surface reaction SiIOC(CH₃)(CHC(CH₃)(O))(ads) → SiOC(CH₃)(CHC(CH₃)(O))(ads) + I(ads) on MnP-type RhSi(011) with Si termination (lattice parameters b < a < c) / rev-vdW-DF2 (remark: not checked against measurements) / ΔE_rxn (species adsorbed separately): 0.49 eV
gas-phase dissociation ZnEt(OSiH3) → Zn(OSiH3) + C2H5 / CCSD(T)//ωB97X-D3(BJ) (remark: not checked against measurements) / D_0: 3.14 eV
amorphous Si₃N₄ with 4.3×10¹⁴ cm⁻² NH₂ and 4.3×10¹⁴ cm⁻² NH, Mo(C6H6)2 adsorbed on a full inhibitor layer of acetic acid (bound by AcOH + NH2* → C2H3O2* + NH3; 4.3 per nm²), less one molecule per cell,, 1.16 nm² cell, gas at 10 Pa / transition-state theory on HSE06-D3(BJ)//r2SCAN+rVV10 (remark: not checked against measurements; a structure isn't fully relaxed; one patch of a glass that a learned potential made; the slab has a lower form; with estimated vibrations) / base-10 logarithm of the equilibrium fractional coverage of the intact adsorbate at 250 °C, without reactions: -5.1
gas-phase ligand exchange Ru(Me-amd)2(CO)2 + Al(CH3)3 → Ru(Me-amd)(CH3)(CO)2 + Al(Me-amd)(CH3)2, Me-amd: N,N'-dimethylacetamidinate / PW6B95-D3(BJ)//ωB97X-D3(BJ) (remark: not checked against measurements) / singlet TS enthalpy at 298 K with respect to the isolated reactants (step 2 of 2): -80.9 kJ/mol
CH₄ on the (0001) surface of ruthenium / rev-vdW-DF2 (remark: this method missed its lab check on binding energies) / Gibbs free energy change on adsorption (harmonic) at 200 °C and 10 Pa: 0.66 eV / Gibbs free energy change on adsorption (harmonic) at 300 °C and 10 Pa: 0.81 eV / Gibbs free energy change on adsorption (harmonic) at 400 °C and 10 Pa: 0.96 eV
amorphous In-Ga-Zn oxide (In:Ga:Zn = 2:1:1), In atom (bonded to 6 O; 3.62 Å from the defect) at interstitial H (charge -1; as H on metal; nearest metals In at 1.8 Å, In at 2.3 Å, Zn at 2.4 Å, Zn at 3.0 Å and Zn at 3.1 Å) / r2SCAN (remark: such values missed their lab check, which had only other elements; a learned potential made the glass; usually not the lowest form at this charge; the sign means little, as η is near 1) / ¹¹⁵In quadrupolar coupling constant C_Q: 189 MHz / η_Q: 0.93
initially clean Si(100)-p(2×2) buckled-dimer surface with F at a coverage of 13.5 × 10¹⁴ cm⁻², one impact of a neutral 25 eV Ar atom, incident along the normal, aimed at a point 0.1 Å from the middle of the widest gap between the top atoms, on a line that passes 1.44 Å from F 0.5 Å below the top and 0.89 Å from Si 3.5 Å below the top, slab at 0 K, depths below the host's highest atom, negative above it / r2SCAN molecular dynamics (remark: one trajectory, not a mean) / projectile depth at 672.5 fs: -2.59 Å
bare amorphous Al2O3, reaction Ru(EtCp)2 → Ru(EtCp)* + EtCp* (Ru(EtCp)2 = bis(ethylcyclopentadienyl)ruthenium), 1.11 nm² cell, gas at 10 Pa / transition-state theory on rev-vdW-DF2//r2SCAN+rVV10 (remark: this method missed its lab check on sticking probabilities; one patch of a glass that a learned potential made; the saddle covers only part of the step) / log10(k_rev/s⁻¹) at 250 °C: 8.9
HBr on pristine rutile-type SnO₂(110), coverage 0.78 per nm², reacted: split into Br (on Sn) and H (on O), 1 Br-H bond opened / r2SCAN+rVV10 / Bader net charge of the original adsorbate: 0.09 e / VL shift upon adsorption: -0.03 eV
CCC(a) → C2(a) + C(a), CoAl(110), Al/Co termination / optB88-vdW//rev-vdW-DF2 (remark: the same calculation in rev-vdW-DF2 missed its lab check; the program warned about an electronic state) / activation barrier relative to the adsorbed reactant: 1.20 eV
gaseous ScH2⁻, anion of: scandium dihydride / ωB97M-V//ωB97X-D3(BJ) (remark: spin-contaminated) / ground-state multiplicity: 1
O_i defect in amorphous In-Ga-Zn oxide, cation ratio In:Ga:Zn = 1:1:2, at a site where it rests at charge 0 as a peroxide ion, with O bonded to Ga at 1.90 Å, In at 2.47 Å, and O bonded to Ga at 1.89 Å, Zn at 2.03 Å, Fermi level at the conduction band minimum, against ½O2 / HSE06 (relaxed in HSE06) (remark: a learned potential made the glass; not checked against measurements, and a related check on crystals missed; one site in one model) / formation energy at charge 0: 0.95 eV
gas-phase reaction YCl3(PMe3) → YCl3 + PMe3 / CCSD(T)//PBE0-D3(BJ) (remark: not checked against measurements) / enthalpy of bond dissociation at 298 K: 140.2 kJ/mol
isolated neutral Sb–La atom pair, lowest electronic state found, spin-unrestricted / scalar-relativistic r2SCAN / ⟨S^2⟩ at 0.35 Å separation: 2.01 / ⟨S^2⟩ at 0.4 Å separation: 2.01 / ⟨S^2⟩ at 0.45 Å separation: 2.01 / ⟨S^2⟩ at 0.5 Å separation: 2.01 / ⟨S^2⟩ at 0.6 Å separation: 2.00 / ⟨S^2⟩ at 0.7 Å separation: 0.00
amorphous InGaZnO₄ quenched at 270 K/ps, O atom (bonded to 1 Ga and 3 Zn at 1.88 to 2.11 Å), defect-free, quenched sample 8 / r2SCAN with semicore states (remark: such values missed their lab check; a learned potential made the glass) / C_Q(¹⁷O): -1.66 MHz
isolated Cr atom on free-standing monolayer octahedral (1T) PtSe₂ with one Pt site vacant / rev-vdW-DF2 on r2SCAN+rVV10 geometries (remark: the same calculation in r2SCAN+rVV10 missed its lab check; may not be converged; the atom pulls one of the sheet's from its place; a much deeper state that heals the lattice may be missing) / E_b at the lowest-energy site, relative to the free atom (positive = bound): 6.90 eV / ΔE_min (ref. adatom on pristine sheet): -5.27 eV